compound, system, functional, remark, result
D513 Ni2Al3(11-20) / 7 atomic planes of N-terminated rock-salt TiN(111) / D513 Ni2Al3(11-20) junction, "listed from the bottom up, matched at 3:14:3 surface cells, strained by up to 4.1%, each crystal's close-packed rows turned from the last one's by 17° then 17°", r2SCAN + Landauer transport, this method missed its lab check on sharp joins of pure metals; an idealized interface; it has moments that may be an artifact; a lower structure may exist, specific resistance for spin-up electrons 13.4 fΩ m²; specific resistance for spin-down electrons 13.6 fΩ m²
monolayer In2Se3 with the α-In2Se3-type structure, "at -2% biaxial strain, in a form with sixfold metals and the middle anion moved towards a lower metal, on the polar form's lattice", r2SCAN, not checked against measurements, energy relative to the polar form 5.91 meV per 5-atom cell